First-principles data

[r²SCAN] Cs3KRu2O8 (P-3m1): computed energy band gap = 1.35 eV
[HSE06] orthorhombic cesium aluminum fluoride Cs2AlF5 (Pmn21): computed energy band gap = 8.08 eV
[HSE06] triclinic C22H32N2O5 (P1): computed energy band gap = 5.29 eV
[HSE06] C19H14FN3O3 (P-1): computed energy band gap = 3.49 eV
[HSE06] monoclinic Pu3NH5 (C2/c) (remark: HSE06 closes the semilocal gap, though in our runs on magnetic salts it nearly always widened so narrow a gap, so its electrons may have settled in another state): computed energy band gap = 0.00 eV
[HSE06] Ti2VS6 (P-1): computed energy band gap = 0.47 eV
[r²SCAN] KTP-type TlTiO(PO4): computed energy band gap = 3.02 eV
[HSE06] monoclinic strontium aluminum nitride Sr3Al2N4 (C2/c): computed energy band gap = 3.18 eV
[r²SCAN] tetragonal Hf2CrIr intermetallic (P4/mmm): computed energy band gap = 0.00 eV
[HSE06] MoO(HSO4)(SO4) (P21/c): computed energy band gap = 3.47 eV
[HSE06] monoclinic Be2As2O7 (C2/c): computed energy band gap = 5.88 eV
[r²SCAN] rhombohedral Sc3MgIr4 intermetallic (R-3m): computed energy band gap = 0.00 eV
[r²SCAN] tetragonal TiNi2In5 intermetallic (I4/mmm): computed energy band gap = 0.00 eV
[HSE06] monoclinic Ca6Ge2O (P21/c): computed energy band gap = 0.84 eV
[HSE06] trigonal barium cobalt fluoride Ba2Co2F11 (P32): computed energy band gap = 4.00 eV
[HSE06] monoclinic rubidium lithium cobalt chloride RbLiCoCl4 (P21/m): computed energy band gap = 4.50 eV
[HSE06] Ba2SrAl2P4 (C2/m): computed energy band gap = 0.95 eV
[r²SCAN] orthorhombic Hf3Ni2Zn9 intermetallic (Immm): computed energy band gap = 0.00 eV
[r²SCAN] KNa3Cd4F12 (Im-3): computed energy band gap = 4.03 eV
[r²SCAN] hexagonal yttrium iridium indium germanide Y3IrIn3Ge2 (P-62m): computed energy band gap = 0.00 eV
[r²SCAN] orthorhombic hafnium zinc germanide Hf2ZnGe4 (Cmcm): computed energy band gap = 0.00 eV
[r²SCAN+rVV10] C12H14CuF3O2 (P-1): computed energy band gap = 2.41 eV
[HSE06] cubic nickel gold antimonide NiAuSb (F-43m): computed energy band gap = 0.00 eV
[HSE06] triclinic H2S·2HF (P1): computed energy band gap = 6.28 eV